Computed values

Within DFT (PBE), rutile-type SiO2 (remark: doubtful) is found to have an energy relative to the P3121 phase of 185.7 meV/atom.